First-principles data

With r2SCAN with HSE06 band edges, we obtain for O vacancy in SrMgP3O2N5 [P21/c] (site 4e at 0.28 0.55 0.45, in the growth that favours it most) (remark: further charges may be stable) an energy of formation for net charge +2 with the electron chemical potential at the VBM of -1.47 eV, an energy of formation for net charge +1 with the electron chemical potential at the VBM of -0.07 eV and an energy of formation for net charge 0 with the electron chemical potential at the VBM of 1.35 eV.
With r2SCAN+rVV10 with HSE06 band edges, we obtain for Al on Zn's site in ZnTe [P63mc] (site 2b at 1/3 2/3 0.75, in the growth that favours it most) an E$_{form}$ (E$_F$ at midgap) of 0.33 eV.